When *CH3C(CH)O → *CH3C(C)O + *H over Mo(110) is calculated with RPBE//rev-vdW-DF2 (remark: not checked against measurements), the ΔE of reaction with adsorbates at infinite separation is -0.32 eV. When the elementary step cyclo[CCHCH(O)CHCH]* + O* -> cyclo[CCCH(O)CHCH]* + OH* on the Ru(10-11) surface is calculated with RPBE//rev-vdW-DF2 (remark: not checked against measurements), the ΔE of reaction with adsorbates at infinite separation is 0.92 eV.